{"compound": "film of SmRh(100) on Y2Si2O7(110)", "method": "r²SCAN+rVV10", "closest atomic contact across the interface [angstrom]": 2.09, "interfacial dipole shift [eV]": 0.81}